r²SCAN predicts that monoclinic silver diphosphide (P21/c, No. 14) has a density of 4.78 g/cm³, an energy above competing phases of 20 meV/atom and a cohesive energy of 3.24 eV/atom. Experimentally, AgP2 (P21/c) has a density of 5.01 g/cm³.

GGA-PBEsol gives Ni2CuAuSn4 (P-3m1) a density of 9.67 g/cm³ and a states at Fermi level of 0.42 per eV per atom.

r2SCAN+rVV10 gives trigonal lithium hafnium chloride (P-31m, No. 162) a density of 3.36 g/cm³, an energy above competing phases of -30 meV/atom and a cohesive energy of 4.16 eV/atom.

r²SCAN predicts that LiSrTl2 (Fm-3m) has a density of 7.55 g/cm³, an energy above competing phases of 59 meV/atom, a cohesive energy of 2.23 eV/atom and a states at Fermi level of 0.39 per eV per atom.